Calculated properties

WC run on ScPtPdCu (space group Pmmm) (remark: doubtful: it includes the strain energy of another functional's geometry) finished: formation energy per atom = -0.8 eV/atom
DFT (PBEsol) run on tetragonal TiSiO4 (titanium orthosilicate) (space group I41/a), +4.5% uniaxial strain along [110] (remark: doubtful) finished: average electron effective mass = 3.67 m₀
WC run on Ba3SiSe (space group Imma) (remark: doubtful: the gap is so narrow that the bands may be crossed or inverted) finished: theoretical smallest direct gap = 0.202 eV
r²SCAN-L run on rhombohedral Mg3SnY4 (space group R-3m) finished: D(E) averaged from about 0.2 eV below to about 0.2 eV above EF = 0.731 states/eV per atom
r²SCANh run on monoclinic KLiO4Zn3 (space group Cm) finished: theoretical smallest direct gap = 3.032 eV
SevenNet-0 (machine-learned potential) run on monoclinic Ca2O10Sb2U (space group C2/m) finished: volume = 15 A^3/atom
MACE-MPA-0 (machine-learned potential) run on monoclinic Bi2O4Zn (space group C2/m) finished: volume = 17 A^3/atom
r2SCAN meta-GGA run on Fe3Co3Pd2 (space group P4mm), at 12 GPa finished: magnetic moment per atom = 1.8 μB/atom
GAM run on monoclinic ordered In0.5Al0.5P0.75Sb0.25 (space group Cm) finished: average electron effective mass = 0.15 m₀
r2SCAN meta-GGA run on Ge7Si (space group Cm), +2.25% uniaxial strain along [100], other dimensions held finished: average nearest-neighbor distance ⟨dNN⟩ = 2.444 angstrom, shortest Si–X distance (X in the first shell) = 2.423 angstrom, largest Si–ligand distance in the first coordination shell = 2.440 angstrom
DFT (PBEsol) run on BaCrO4 (space group I41/a), -1% uniaxial strain along [100] finished: average electron effective mass = 3.13 m₀
SevenNet-0 (machine-learned potential) run on cubic AlCuPtTi (space group F-43m) (remark: doubtful: it relaxed to a cell whose proportions differ from the given one's by over 8%) finished: formation energy per atom = -0.7 eV/atom
HSE06 hybrid DFT run on In5AlP4Sb2 (space group Pm) finished: theoretical E_gap = 0.4 eV
DFT (PBEsol) run on trigonal Co2IrSi5Ti (space group P3m1), +0.5% biaxial strain in the (0001) plane finished: D(E) averaged from about 0.2 eV below to about 0.2 eV above EF = 0.535 states/eV per atom, total energy per atom referenced to zero strain = 0.439 meV/atom, average in-plane normal stress (+ tensile, − compressive) = 1.183 GPa
HSE06 hybrid DFT run on rhombohedral CaNi4O8 (space group R-3m) finished: theoretical E_gap = 1.5 eV
r²SCAN+D3(BJ) run on monoclinic Ag2BaGeS3Se (space group P21), -3% biaxial strain in the (100) plane finished: theoretical E_gap = 1.0 eV
SevenNet-l3i5 (machine-learned potential) run on tetragonal Ir3Pt5 (space group P4/mmm) finished: volume = 15 A^3/atom
DFT (PBEsol) run on tetragonal CrNb4 (space group I4/m) finished: theoretical E_gap = 0.0 eV
PET-OMAD-S (machine-learned potential) run on trigonal AlAs3In5N3 (space group P3m1) finished: formation energy per atom = 0.0 eV/atom
DFT (PBEsol) run on monoclinic Cr2Cu2S6Sb (space group C2/m), spins 120° spiral finished: D(E) averaged from about 0.4 eV below to about 0.4 eV above EF = 0.215 states/eV per atom, maximum site-projected spin moment = 2.361 μ_B, ΔE relative to the FM-initialised state = 142.7 meV per Cr atom
optPBE-vdW run on MgScPt4Ga2 (space group Amm2) (remark: doubtful: it includes the strain energy of another functional's geometry) finished: formation energy per atom = -0.9 eV/atom
RS-DDH run on tetragonal BeMnO2 (space group I-42d), on the lattice of BeCdO2 finished: theoretical E_gap = 3.3 eV
HSE06 hybrid DFT run on tetragonal MgPbS2 (space group I-42d) finished: a = 6.253 angstrom, c-axis lattice parameter = 11.62 angstrom, theoretical density = 4.321 g/cm³, average nearest-neighbor distance ⟨dNN⟩ = 2.560 angstrom
BEEF-vdW run on tetragonal Co3NiPd2Pt2 (space group I-4m2), +1.5% biaxial strain in the (100) plane (remark: doubtful: the cells may differ in a second way, such as a distortion that only some of them made, so their differences needn't come from the stated change) finished: D(E) averaged from about 0.2 eV below to about 0.2 eV above EF = 1.192 states/eV per atom
DFT-LDA run on orthorhombic Pb3Te4Y (space group Cmmm) (remark: doubtful: it includes the strain energy of another functional's geometry) finished: formation energy per atom = -0.6 eV/atom
DFT (PBEsol) run on fergusonite lutetium niobate finished: theoretical E_gap = 3.6 eV
HSE06 hybrid DFT run on rhombohedral O2RbYb (space group R-3m) finished: average electron effective mass = 0.54 m₀
PET-MAD-S 1.6 (machine-learned potential) run on CuPN2 (space group I-42d), +1.2% biaxial strain in the (001) plane finished: total energy per atom referenced to zero strain = 1.901 meV/atom, average in-plane normal stress (+ tensile, − compressive) = 2.652 GPa
sX-LDA run on VSb3Te8 (space group R-3m) finished: magnetic moment per atom = 0.2 μB/atom
r2SCAN meta-GGA run on tetragonal Ag4Al3 (space group I4mm), +1.2% biaxial strain in the (001) plane (remark: doubtful) finished: D(E) averaged from about 0.2 eV below to about 0.2 eV above EF = 0.394 states/eV per atom
r2SCAN meta-GGA run on tetragonal Al3CoNi2 (space group P4/mmm) finished: formation energy per atom = -0.6 eV/atom
SevenNet-0 (machine-learned potential) run on trigonal La3Lu2O9Y (space group P3m1), -3% biaxial strain in the (10-10) plane finished: volume = 15 A^3/atom